CuFr<sub>2</sub>AsCl<sub>6</sub> (Fm-3m, cubic) by HSE06 -> calculated energy band gap 1.54 eV
Sc<sub>2</sub>BaO<sub>4</sub> (Pnma, orthorhombic) by r²SCAN -> calculated energy band gap 3.55 eV
39H-SiC by r²SCAN -> calculated energy band gap 2.27 eV [experimental value: SiC (8H, P63mc): band gap = 2.86 eV (indirect, exciton gap)]
Pd<sub>6</sub>SbAs<sub>2</sub> (C2/m, monoclinic) by r²SCAN -> calculated energy band gap 0.00 eV